| formula | symmetry | case | functional | remark | result |
|---|---|---|---|---|---|
| amorphous indium gallium oxide with an atomic In:Ga ratio of 1:1 | - | O atom (of a hydroxyl; neighbours Ga at 1.99 Å (which has 5 O), In at 2.29 Å (6 O); H at 0.971 Å; 0.97 Å from the defect) at interstitial H (charge -1; as a hydroxyl; nearest metals Ga at 2.4 Å, In at 2.5 Å, In at 2.6 Å, Ga at 3.1 Å and In at 3.2 Å) | LAK ΔSCF on r2SCAN geometries | a learned potential made the glass; metals trap two of the electrons, and in HSE06 such forms are almost never as stable as charge +1; includes a lasting rearrangement of the glass; without the cell's charged background, about 0.2 eV higher per unit of positive charge | oxygen 1s core-level binding energy minus its mean value in the film without defects 0.74 eV |
| CH3O adsorbed on Mo(110) precovered with 7.1 CO per nm² | - | 1.12 nm² cell | optB88-vdW//rev-vdW-DF2 | the same calculation in rev-vdW-DF2 missed its lab check on clean surfaces | formation energy taking CH<sub>4</sub>(g), H<sub>2</sub>O(g) and H<sub>2</sub>(g) as reference states -0.69 eV; shift in adsorption energy vs. the clean surface (positive if weaker) -0.06 eV |
| adsorbate-free Ni (111) facet | - | C atom (in C6H5CoO; bonded to H, 2 C and Co; one of 5 alike) of the adsorbed product of the step CoCp(CO)2 → Co(C5H5)(CO)* + CO*, coverage = 1.20/nm2 | r2SCAN ΔSCF on r2SCAN+rVV10 geometries | its lab check passed, but had no case like this; the product may have lower forms | C 1s binding energy (referenced to the Fermi level, calibrated to one measured line) 284.01 eV |
| cubic indium phosphide | F-43m, No. 216 | defect pair of selenium replacing phosphorus and carbon replacing phosphorus, charge 0, Cs symmetry, local vibrational mode: the 3rd highest of 3, mainly a stretch of In-C | RPBE at r2SCAN's lattice | - | harmonic vibrational frequency (64-site supercell, single k-point) 505 1/cm |
| O interstitial near the o-Hf<sub>0.5</sub>Zr<sub>0.5</sub>O<sub>2</sub>(100)/a-Al<sub>2</sub>O<sub>3</sub> interface | - | 0.6 Å into the orthorhombic Hf0.5Zr0.5O2 from interface 1, bonded to 1 Hf + 1 O + 1 Zr at charge 0, bonded to 2 Al + 1 Hf + 1 Zr at charge -2 | TASK | one site in one model; a metastable level in HSE06; the defect moves or rebonds away from this site; its depth differs with its charge; the same calculation in HSE06 missed its lab check | CTL (-1/-2) relative to the o-Hf<sub>0.5</sub>Zr<sub>0.5</sub>O<sub>2</sub> VBM 1.33 eV |
| InAl3P4 | P-43m | interstitial C, an ordered alloy | DFT-r2SCAN | the spin is unsure; a lower state may be missing | number of unpaired electrons (q = +2) 0.0; number of unpaired electrons (q = +1) 1; number of unpaired electrons (q = 0) 0.0; number of unpaired electrons (q = -1) 1; C local moment for q = +1 (PAW sphere) 0.34 μ_B; C local moment for q = -1 (PAW sphere) 0.33 μ_B |
| bare Ru(0001) | - | band of the up-and-down vibration of H bonded to three Ru (mixed with the rock of CH3 bonded to O; one mode per cell) at the reacting site before the step OMe* + H* → MeOH (earlier: MeOH dissociates at a bond to H), 1.0 nm² cell | r2SCAN+rVV10 | not checked against measurements | absolute IR intensity A per cell (E-field perpendicular to the surface) 0.3 km/mol |
| zircon-type ZrSiO<sub>4</sub> | - | indium replacing silicon | DFT-HSE06 | the carriers may be the host's own; a charge may not be stable; the host's gap may be too narrow; not checked against measurements | transition level ε(-1/-3) measured from the VBM 5.98 eV; transition level ε(-1/-3) measured down from the CBM 0.48 eV |
| β-Si3N4(0001) with 6.0 NH2 and 6.0 NH per nm² | - | band of the N-H stretch of hydrogen-bonded NH bonded to two Si (the lower in wavenumber of 2 such; one mode per cell) at the reacting site after the step N-H* + SiHCl3 → N-SiHCl2* + HCl, 1.5 nm² cell | rev-vdW-DF2 | not checked against measurements; the product may have lower forms | absolute IR intensity A per cell (E-field perpendicular to the surface) 77 km/mol |
| a-InGaZnO<sub>4</sub> surface at a coverage of 6.9 OH/nm² | - | band of the bend of OH bonded to In and Zr (the 2nd highest in wavenumber of 3 such; one mode per cell) at the reacting site after the step O-ZrCl3* + H2O → O-ZrCl2(OH)* + HCl (earlier: ZrCl4 binds at O-H and loses Cl as HCl), 1.2 nm² per periodic cell | r2SCAN+rVV10 | not checked against measurements; one small patch, and a learned potential made the glass; other bonds also changed, which the equation doesn't show; the product may have lower forms | absolute IR intensity A per cell (E-field perpendicular to the surface) 65 km/mol |
| the fcc Rh(001) / 6.9 F atoms per nm² / fcc Rh(001) junction | - | listed from the bottom up, close-packed rows parallel | DFT-PBEsol | the same calculation in r2SCAN missed its lab check; an idealized interface | W<sub>sep</sub> at the weakest cut 2.79 J/m² |
| amorphous 1:3:6 indium-gallium-zinc oxide | - | O atom (bonded to 2 Ga and 1 Zn at 1.85 to 1.94 Å), melt-quench model no. 5, without defects | HSE06 on r2SCAN geometries | such values missed their lab check; a learned potential made the glass | oxygen-17 quadrupolar coupling C_Q -3.90 MHz |